Formula  Symmetry  Functional  Bulk modulus B [GPa]
Mg4In  I4/m  DFT (r2SCAN)  43
Al3Mo4Sc2C3  Cmcm, no. 63  DFT (r2SCAN)  169
Co2CaO4  Pnma, no. 62  r2SCAN+U  216
TiAs2  Pnnm, no. 58  DFT (r2SCAN)  113
WCrIn2O8  Cmmm, no. 65  r2SCAN+U  195
CuIrTa  Imm2, no. 44  DFT (r2SCAN)  255
Ag2Zn  C2/m  DFT (r2SCAN)  104
half-Heusler PdMgSb  -  DFT (r2SCAN)  91
ZnCuRu2Y4  R-3m, no. 166  DFT (r2SCAN)  95
La4GeAsSe2  P2/m, no. 10  r2SCAN+rVV10  69
double perovskite OsLa2LiO6  -  DFT (r2SCAN)  106
MnCrSrP2  I-4m2, no. 119  DFT (r2SCAN)  59
Bi3GdO4Cl4  Pmm2, no. 25  r2SCAN+rVV10  60
In2Te3  Cc  r2SCAN+rVV10  24
MgMoTeO6  P21212  r2SCAN+rVV10  68
Y6C2PS3  C2/m, no. 12  DFT (r2SCAN)  103